Simulation summary

vacant O site in low-density amorphous InGaZnO4 (mass density 4.75 g/cm³), simulation cell of 168 atoms, sample ID 6
functional: r2SCAN + transition-state theory
remark: a learned potential made the glass; not checked against measurements
log₁₀(D / cm² s⁻¹) at 100 °C for E_F = E_CBM, including trapping at q = 0: -23.9
log₁₀(D / cm² s⁻¹) at 200 °C for E_F = E_CBM, including trapping at q = 0: -19.1
log₁₀(D / cm² s⁻¹) at 300 °C for E_F = E_CBM, including trapping at q = 0: -15.9
log₁₀(D / cm² s⁻¹) at 400 °C for E_F = E_CBM, including trapping at q = 0: -13.6